DFT results

solid Gd(bipy)(S2CNEt2)3, P21/c phase, molecular solid, 4 formula units in each primitive cell by PBE0-D4//rev-vdW-DF2 (remark: the same calculation in rev-vdW-DF2 missed its lab check on differences between like compounds) → static-lattice sublimation energy 242.3 kJ/mol, enthalpy of sublimation at 298 K, estimated as the static sublimation energy minus 2RT 237.3 kJ/mol, D4 term of the sublimation energy excluding zero-point and thermal effects 231.5 kJ/mol
F on O's site in amorphous In-Ga-Zn oxide (In:Ga:Zn = 1:3:6), mean over sites by r2SCAN + transition-state theory (remark: a learned potential made the glass; not checked against measurements; a lower hop is often missed; one hop doesn't show how mobile it is) → log₁₀(k/s⁻¹) for the lowest-barrier F hop to another site, q = +1, 100 °C -4.9, log₁₀(k/s⁻¹) for the lowest-barrier F hop to another site, q = +1, 250 °C 0.2, log₁₀(k/s⁻¹) for the lowest-barrier F hop to another site, q = +1, 400 °C 3.0
Mn at the Σ19 (331) symmetric tilt grain boundary about [1$\bar{1}$0] in fcc Cu, substituted for Cu, areal solute concentration 3.59 atoms/nm² by r2SCAN + Landauer transport (remark: this method missed its lab check on pure metals' clean boundaries; what a magnetic solute adds depends strongly on the functional; may not be converged) → specific resistance for spin-up electrons 0.503 fΩ m², spin-down specific resistance 0.923 fΩ m²
clean Co(0001) surface, surface Co atom (bonded to 9 Co, and to O of the adsorbate; 0.3 Å above the adsorbate-free surface's top heavy atom) beside intact adsorbed N2O, at a coverage of 1.19/nm² by r2SCAN+rVV10 (remark: at best metastable, as a reacted form is lower) → d$_{min}$(Co–Co) 2.43 Å, longest Co–Co bond 2.64 Å, Co–O bond length to the adsorbate 1.86 Å
ZnS (F$\bar{4}$3m), interstitial Ag at the full screw dislocation core, Burgers vector 1/2⟨110⟩, line along ⟨110⟩, core structure: shuffle set, in the middle of a six-membered ring, one defect per 15.2 Å of line by r2SCAN (remark: this method missed its lab check in Si; the core shifts or is rebuilt, so it depends on the defects' spacing) → segregation energy to the dislocation for charge state +1, sign chosen so that positive means attraction 1.34 eV, segregation energy to the dislocation for charge state 0, sign chosen so that positive means attraction 2.06 eV, segregation energy to the dislocation for charge state -1, sign chosen so that positive means attraction 2.45 eV
Nb$_{3}$Al (Pm$\bar{3}$n), free-standing (100) nanofilm (thickness 0.98 nm), 7-layer slab, Al/Nb-terminated on both sides by r2SCAN (remark: magnetic here, unlike the bulk, perhaps spuriously) → separation of atomic planes 1 and 2 from the top after relaxation 1.110 Å, separation of atomic planes 2 and 3 from the top after relaxation 1.364 Å, separation of atomic planes 3 and 4 from the top after relaxation 1.299 Å
glassy La$_{2}$Si$_{2}$O$_{7}$, reaction Si-O + H2 → Si-H + H-O of one molecule with one Si-O bond, attack at Si with 4 O nearest neighbors, breaking a typical 1.63 Å bond to O, which has 1 Si and 2 La neighbors and bond angles of 103° and 134° with that bond by r2SCAN+rVV10 (remark: this method missed its lab check on reaction energies; a learned potential made the glass; other bonds change too; the search is unsure in glasses with a metal) → reaction energy ΔE referenced to the isolated molecule and the bare glass, negative if favorable 2.13 eV
hydroxylated wurtzite ZnO(0001), with 5.6 bridging OH per nm², N atom (bonded to 2 C and Hf, and to Zn of the surface; one of 2 alike) of intact adsorbed Hf(NMe2)4, coverage 0.92 per nm² by HSE06 ΔSCF on r2SCAN+rVV10 geometries (remark: not checked against measurements; the slab has an unscreened polarization field; a bond of the surface opens) → N 1s binding energy minus that of N bonded to 2 C and one Hf in Hf(NMe2)4 gas -1.72 eV
RhSi (Pnma), phosphorus interstitial, other low-energy position, P in place of a host Si pushed off-site, P neighbors Rh ×6 and Si ×1, P offset 0.21 Å from the nearest regular Si lattice site by r2SCAN → Bader charge on P -0.09 e, QTAIM atomic basin volume of P 12.9 Å^3
m-HfO$_{2}$, niobium-hydrogen pair (Nb$_{Hf}$–H$_{i}$), charge +1, spin 1/2, about C1 symmetry, nucleus: O with 1 Nb at 2.09 Å and 3 Hf at 2.15 to 2.25 Å, 2.09 Å from the atom with the most spin by DD-PBE0 on HSE06 geometries → ¹⁷O Fermi contact term -0.46 MHz, ¹⁷O dipolar hyperfine coupling T (A∥ = a$_{iso}$ + 2T) -6.50 MHz, ¹⁷O quadrupole coupling constant -1.28 MHz, Voronoi spin population of the atom 0.048 electrons
Al(CH$_{3}$O)Cl on Al-terminated ZrAl$_{3}$(110) with the ZrAl₃-type (D0₂₃) structure by rev-vdW-DF2 → nearest-neighbour Al_ads–Zr_surf distance 2.75 Å, d$_{min}$(Al_ads-Al_surf) 2.82 Å, nearest-neighbour O_ads–Al_surf distance 1.90 Å, intra-adsorbate C–H bond length 1.10 Å, intra-adsorbate Al–O bond length 1.84 Å, intra-adsorbate C–O bond length 1.44 Å
amorphous InGaZnO4 (cooled at 3 K/ps), Zn atom (bonded to 4 O; 2.89 Å from the defect) at an O vacancy (charge +2; the missing O was bonded to 1 In and 1 Ga; nearest metals In at 2.3 Å, Zn at 2.9 Å, Ga at 3.1 Å, In at 3.2 Å and In at 3.3 Å) by LAK on r2SCAN geometries (remark: such values missed their lab check; a learned potential made the glass; includes a lasting rearrangement of the glass) → ⁶⁷Zn quadrupolar coupling constant C_Q -17.3 MHz
N$_{2}$H$_{4}$ adsorbed on Cl-terminated Ge(100)-(2×1) with one Cl per dimer atom, intact molecule, surface coverage 0.78 nm^-2 by ωB97M-V//r2SCAN+rVV10 (remark: not checked against measurements) → adsorption energy (negative if bound) -0.59 eV
β-phase ZrF$_{4}$($\bar{1}$11), reaction ZrI2* + F* + HI(g) → ZrI3* + HF(g) at a top Zr atom (originally bonded to 6 F), 1.80 nm² surface cell by RPBE//r2SCAN+rVV10 (remark: not checked against measurements) → reaction energy of the ligand's uptake 0.81 eV
non-crystalline In-Ga oxide of metal composition In:Ga = 1:2, In atom (bonded to 6 O; 3.79 Å from the defect) at an O vacancy holding two H (charge +2; as one H on metal and a hydroxyl; the missing O was bonded to 3 Ga; nearest metals Ga at 2.0 Å, Ga at 2.1 Å, Ga at 2.3 Å, Ga at 2.8 Å and Ga at 3.1 Å) by r2SCAN (remark: not checked against measurements; a learned potential made the glass; without the cell's charged background, about 0.2 eV higher per unit of positive charge; with the core hole its sign may differ) → initial-state In 1s core-level binding energy shift relative to the In average in the defect-free film 0.35 eV, initial-state contribution to the In 1s binding energy shift, referenced to the same atom with no defect present 0.15 eV
the gas-phase protolysis Mo(NH2)2Cl3 + NH3 → Mo(NH2)3Cl2 + HCl by transition-state theory with Eckart tunneling on PBE0-D3(BJ)//ωB97X-D3(BJ) (remark: the same calculation in ωB97M-V missed its lab check on rates) → log₁₀[k$_{∞}$(100 °C)/(cm³ molec⁻¹ s⁻¹)] -14.2, log₁₀[k$_{∞}$(200 °C)/(cm³ molec⁻¹ s⁻¹)] -13.7, log₁₀[k$_{∞}$(300 °C)/(cm³ molec⁻¹ s⁻¹)] -13.6, log₁₀[k$_{∞}$(400 °C)/(cm³ molec⁻¹ s⁻¹)] -13.5
OsSi (Pm$\bar{3}$m), free-standing (100) nanofilm (thickness 3.09 nm), thickness 21 atomic layers, two Si-terminated surfaces, T = 300 K, I ∥ [010] by PBEsol + non-self-consistent spin-orbit coupling on rescaled r2SCAN geometries (remark: not checked against measurements; functionals differ widely on its moments; run without spin, though it may be magnetic) → ballistic conductance per unit width 19.1 G₀/nm, area-specific ballistic conductance G$_{bal}$/A 0.479 ×10¹⁵ S/m², ratio of ballistic conductance per cross-sectional area to that of the bulk 1.35, CRTA conductivity divided by the bulk value at identical τ 0.807
H_O (one H on an O site) in amorphous In-Hf-Zn oxide with In:Hf:Zn = 3:1:2, E$_{F}$ = CBM, chemical-potential references ½O$_{2}$, ½H$_{2}$ by r2SCAN (remark: a learned potential made the glass; not checked against measurements; some of its traps are shallow in r2SCAN, and may ionise in a larger cell; at some sites another trap is over 1 eV lower) → standard deviation of the site-dependent formation energy for the charge state q = -1 0.71 eV
reconstructed amorphous Al$_{2}$O$_{3}$ with F, one impact of a neutral 35 eV Ar atom, incident along the normal, aimed at a point 0.1 Å from the middle of the widest gap between the top atoms, trajectory axis 0.39 Å from Al sitting 1.4 Å below the top and 1.55 Å from O sitting 0.9 Å below the top, slab temperature 0 K by r2SCAN molecular dynamics (remark: not checked against measurements; one trajectory, not a mean; a learned potential made the glass) → final kinetic energy of the scattered Ar atom 2.15 eV, percentage of initial kinetic energy retained by the reflected argon 6.1 %, angle of reflection θ$_{r}$ of Ar relative to the normal 36 °, change in flight direction of the Ar projectile on reflection 144 °
short-circuited Hf/wz-Ga$_{0.67}$Sc$_{0.33}$N/Hf heterostructure with all layers (0001)-oriented, t = 8 cation layers, cation-ordered alloy (minority species in zigzag chains), Hf (hcp) strained to lattice-match the film, monodomain state by PBEsol with a finer k-mesh on r2SCAN+rVV10 geometries (remark: the same calculation in HSE06 missed its lab check; an interface reacted; rough, as the potential in the film isn't linear) → n-type Schottky barrier with polarisation pointing away from the interface 0.68 eV, electron barrier height for polarization directed toward the interface 1.04 eV, p-type Schottky barrier with polarisation pointing away from the interface 2.30 eV, hole injection barrier at the electrode to which the polarization points 1.94 eV
fluorine ingress at the Si/Ti-terminated (210) face of TiSi, axes b < c < a, the most weakly bound atom of an adsorbed layer of 10.3 F atoms/nm² (10 per cell), with the others left on the surface, from its most stable site on the surface to that up to 2.15 Å deep by BEEF-vdW on rescaled rev-vdW-DF2 geometries (remark: not checked against measurements; metastable, as a structure with a displaced host atom lies lower) → ZPE-uncorrected overall barrier 2.46 eV
clean Pd(111) surface, surface Pd atom (bonded to H and 9 Pd; level with the adsorbate-free surface's top heavy atom; one of 3 alike) beside the adsorbed product of the step H2O → OH* + H* (H2O dissociates at a bond to H), at a coverage of 0.95/nm² by r2SCAN+rVV10 (remark: the product may have lower forms) → d(Pd–H) 1.80 Å, d$_{min}$(Pd–Pd) 2.71 Å, longest Pd–Pd bond 2.82 Å
a single Co adatom on bare ZrN(100) by transition-state theory on RPBE with r2SCAN+rVV10's prefactor (remark: the same calculation in r2SCAN+rVV10 missed its lab check on barriers; the program warned about an electronic state) → adatom hop rate per path along the easy diffusion direction at 25 °C 50 s⁻¹, adatom hop rate per path along the easy diffusion direction at 100 °C 8200 s⁻¹, adatom hop rate per path along the easy diffusion direction at 250 °C 2.8e+06 s⁻¹, adatom hop rate per path along the easy diffusion direction at 400 °C 7.1e+07 s⁻¹
glassy GeSe$_{2}$, one CO molecule, guest at the saddle point, in the migration bottleneck of one glass model, centred 2.44 Å from the nearest atom before gas insertion, tightest contact O to Se 2.87 Å by r2SCAN+rVV10 (remark: a learned potential made the glass; what the saddle joins is unconfirmed; the top is approximate, as no saddle converged) → rigid-host harmonic ω$_{max}$ of the guest 2130 cm⁻¹, 2nd highest harmonic frequency of the guest (host atoms fixed) 210 cm⁻¹, 3rd highest harmonic frequency from the guest-only partial Hessian 200 cm⁻¹, rigid-host harmonic frequency ω of guest mode 4 (in descending order of frequency) 130 cm⁻¹, rigid-host harmonic frequency ω of guest mode 5 (in descending order of frequency) 100 cm⁻¹
Al2SbAs (P-4m2), Sn on Sb's site, an ordered alloy by r2SCAN+rVV10 with HSE06 band edges (remark: this method missed its lab check on levels) → ZPL energy for electron capture by the 0 charge state 0.70 eV, d$_{FC}$ (electron capture, initial charge state 0) 0.24 eV, average phonon energy ⟨ħω⟩ for electron trapping at a defect of charge 0 36 meV, lower bound on the HR factor for electron capture at charge 0 6.7, classical electron capture barrier for charge state 0 0.22 eV, free-to-bound emission linewidth at room temperature (electron capture in charge state 0) 0.28 eV
amorphous In-Ga-Zn oxide (In:Ga:Zn = 3:2:1), Ga atom (neighbours O at 1.90, 1.94, 1.96 and 1.97 Å; nearest metal In at 2.94 Å; 1.96 Å from the defect) at an O vacancy with one H 2.8 Å away (charge 0; as H on metal; the missing O was bonded to 1 In, 1 Ga and 2 Zn; the metals nearest to the vacant site are Ga at 2.0 Å, In at 2.0 Å, Zn at 2.2 Å, Zn at 2.5 Å and In at 3.6 Å) by r2SCAN (remark: a learned potential made the glass; it may ionize in a larger cell; this form is never the stable one in HSE06) → s-orbital spin population in the atom's PAW sphere 0.040 electrons, atomic p spin population (PAW sphere) 0.038 electrons, n$_{d}$↑ − n$_{d}$↓ in the atom's PAW sphere 0.012 electrons
aqueous H$_{3}$PO$_{4}$ attack breaking the Si-O bond at Si(CH$_{3}$)$_{2}$-O in the low-κ organosilicate ring model Si(CH$_{3}$)$_{2}$O(SiH$_{2}$O)$_{2}$, with 3 extra explicit water molecules and 1 M etchant, via an associative route other than the lowest route identified by LC-ωPBE-D3(BJ)/SMD//B3LYP-D4 (remark: this method missed its lab check) → Gibbs free energy barrier at 25 °C (largest rise from the reactants or any preceding minimum) 101.5 kJ/mol
aqueous Si-Ge scission with OH⁻ as the etching species (SiF$_{3}$-Ge(GeH$_{3}$)$_{3}$ cluster for SiGe), 1 M etchant, 3 more waters treated explicitly, associative channel by r2SCAN-D4/SMD//B3LYP-D4 (remark: this method missed its lab check; the change with temperature is unreliable; rough, as its top isn't a saddle; ωB97M-V's barriers for Ge and SiGe are far above those from measured etch rates) → per-bond log10 TST rate (rate in s⁻¹) for 1 M etchant at T = 80 °C 6.0
monoclinic ZrO$_{2}$ (P2$_{1}$/c), carbon-strontium pair (C$_{O}$–Sr$_{Zr}$), charge -1, spin 1/2, on the O site with 3 Zr at a mean 2.09 Å, about C1 symmetry, nucleus: Sr with 6 O at 2.29 to 2.50 Å, part of the defect, 2.9 Å from the atom with the most spin by DD-PBE0 on HSE06 geometries → nuclear quadrupole coupling constant of ⁸⁷Sr 67.5 MHz, Voronoi spin population of the atom 0.003 electrons
non-crystalline In-Zn oxide of metal composition In:Zn = 5:1, H atom (neighbours In at 1.83 Å (which has 4 O); nearest O at 2.65 and 2.69 Å) at two interstitial H from a split H2 (charge 0; as one H on metal and a hydroxyl; the metals nearest to either H are In at 1.8 Å, Zn at 2.3 Å, Zn at 2.4 Å, In at 2.8 Å and In at 2.8 Å) by r2SCAN (remark: such values missed their lab check, which had only other elements; a learned potential made the glass) → nuclear quadrupole coupling constant C_Q of ²H 0.044 MHz, asymmetry parameter of the nuclear quadrupole interaction 0.10
non-crystalline Ga-Zn oxide of metal composition Ga:Zn = 1:2, Zn atom (bonded to 4 O; 2.84 Å from the defect) at an O vacancy (charge +2; the missing O was bonded to 4 Zn; nearest metals Zn at 2.4 Å, Zn at 2.5 Å, Zn at 2.7 Å, Zn at 2.8 Å and Zn at 3.2 Å) by LAK on r2SCAN geometries (remark: such values missed their lab check; a learned potential made the glass) → ⁶⁷Zn quadrupolar coupling constant C_Q 23.8 MHz
amorphous mixed oxide of indium, gallium and zinc in the atomic proportions 3:1:1, In atom (neighbours O at 2.08, 2.13, 2.13, 2.14 and 2.26 Å; nearest metal Zn at 3.15 Å; 5.05 Å from the defect) at an O vacancy holding one H (charge 0; as H on metal; the missing O was bonded to 2 In and 1 Zn; nearest metals In at 1.9 Å, Zn at 2.0 Å, In at 2.5 Å, Ga at 3.3 Å and In at 3.5 Å) by r2SCAN (remark: not checked against measurements; a learned potential made the glass; it may ionize in a larger cell; this method's Ga and In couplings were 30 to 70% too small in two measured radicals; the isotropic part lacks core polarization; this form is never the stable one in HSE06) → Fermi contact term for ¹¹⁵In 106 MHz, smallest-magnitude principal value of the ¹¹⁵In hyperfine tensor 105 MHz, principal hyperfine parameter A$_{ii}$ of ¹¹⁵In (second largest in magnitude) 105 MHz, ¹¹⁵In HFCC (largest-magnitude principal component) 108 MHz